First-principles data

Q: What does PET-MAD-S 1.6 (machine-learned potential) give for Ta₂Nb₂CN₃ [Cm] (ε_[100] = -1.5%, uniaxial)?
A: The V/N is 10.9 A^3/atom.

Task: estimate the LDA result for ReTe₂ [Pa3̄].
Answer: V/N 22.6 A^3/atom